Computed values

rhombohedral Si7C5Ge2 (R3m), 2 GPa
functional: BEEF-vdW
density of states within about 0.4 eV of the Fermi level: 0.176 states/eV per atom

triclinic Zn4BiAs2 (P1)
functional: rev-vdW-DF2
density of states within about 0.4 eV of the Fermi level: 0.255 states/eV per atom

trigonal InBi4Se7 (P-3m1), under biaxial strain of -2% in the (0001) plane
functional: HSE06+D3(BJ)
remark: doubtful: the average over energy may be far from the value at the Fermi level itself, and can even change the other way
density of states within about 0.4 eV of the Fermi level: 0.217 states/eV per atom

monoclinic indium monobismuthide (InBi) (P2/m), P2/m ordering, 42% unlike pairs
functional: LDA
density of states within about 0.4 eV of the Fermi level: 0.520 states/eV per atom

LuPdAl (Pnma), +3% uniaxial strain along [001]
functional: r2SCAN+SOC
density of states within about 0.4 eV of the Fermi level: 0.434 states/eV per atom

monoclinic CoPt4Ni3Si4 (Pm), under biaxial strain of +1.5% in the (001) plane
functional: PBEsol
density of states within about 0.4 eV of the Fermi level: 0.320 states/eV per atom
energy relative to the unstrained cell: 4.925 meV/atom
mean in-plane stress, positive in tension: 4.190 GPa

orthorhombic Li5Ir6Al (Immm), in the unit cell of Mg5Ir6Al
functional: r2SCAN
density of states within about 0.4 eV of the Fermi level: 0.951 states/eV per atom

cubic Rh4Ni3PtGe4 (P-43m), 3 GPa
functional: HSE06
density of states within about 0.4 eV of the Fermi level: 0.342 states/eV per atom

Au8InSn2 (C2/m), -2.25% biaxial strain in the (001) plane, other dimensions held
functional: HSE06
density of states within about 0.4 eV of the Fermi level: 0.254 states/eV per atom

orthorhombic Ru6Cd5P (Immm), 20 GPa
functional: r2SCAN
density of states within about 0.4 eV of the Fermi level: 0.781 states/eV per atom
spin polarisation near the Fermi level: -19.41 %
largest spin moment on one atom: 0.986 μB

cubic ordered ScTe0.75Se0.25 (Pm-3m), Imma ordering, 50% unlike pairs
functional: PBEsol
density of states within about 0.4 eV of the Fermi level: 0.772 states/eV per atom

cubic AuSnBi (P-43m)
functional: LDA
remark: doubtful
density of states within about 0.4 eV of the Fermi level: 0.517 states/eV per atom